Crystal; System; Functional; Remark; Energy of the oxygen vacancy filling reaction with half a molecule of Cl₂ (defect charge 0 unfilled and +1 filled, Fermi level at the conduction band minimum, negative if favoured) [eV]; Energy of the oxygen vacancy filling reaction with half a molecule of Cl₂ (defect charge +2 unfilled and +1 filled, Fermi level at the conduction band minimum, negative if favoured) [eV]
chlorine substituting for oxygen in amorphous InGaZnO₄; O site with Zn–O = 1.97 Å and In–O = 2.06, 2.20, 2.21 Å before defect formation; HSE06 (relaxed in HSE06); "a learned potential made the glass; not checked against measurements; one site in one model"; -1.05; -1.57